Simulation summary

When YAg₄Al₂ intermetallic (I4/mmm) is calculated with r²SCAN, the colour CIELAB (L*) is 79, the colour CIELAB (a*) is -2, the colour CIELAB (b*) is -4 and the colour CIELAB (C*) is 5.